Calculated properties

Compound; Case; Functional; Remark; Integrated s spin density within the atom's PAW sphere [electrons]; p-projected spin density integrated over the atomic PAW sphere [electrons]; l = 2 spin population in the atom's PAW augmentation sphere [electrons]
low-density a-InGaZnO4 (ρ = 5.24 g/cm³); "Zn atom (neighbours O at 1.88, 1.89, 2.03 and 2.04 Å; nearest metal In at 2.79 Å; 4.38 Å from the defect) at an O vacancy (charge +1; the missing O was bonded to 1 In, 2 Ga and 1 Zn; nearest metals Ga at 1.8 Å, Ga at 1.9 Å, In at 2.7 Å, Zn at 2.9 Å and Zn at 3.7 Å)"; HSE06 on r2SCAN geometries; "a learned potential made the glass; this form is never the stable one in HSE06"; 0.002; 0.002; 0.001